DFT results

With HSE06, we obtain for Hf substituting for Y neighboring interstitial O in cubic Y$_2$O$_3$ in #206 (charge 0, spin 1/2, on the Y site with 6 O at a mean 2.28 Å, about C1 symmetry, nucleus: Y with 6 O at 2.25 to 2.30 Å, 4.15 Å from the atom with the most spin) (remark: this charge is never the stable one; the isotropic part lacks core polarization) a smallest-magnitude principal value of the ⁸⁹Y hyperfine tensor of -2.49 MHz, an intermediate-magnitude principal value of the ⁸⁹Y hyperfine tensor of -2.55 MHz and a largest-magnitude principal value of the ⁸⁹Y hyperfine tensor of -7.07 MHz.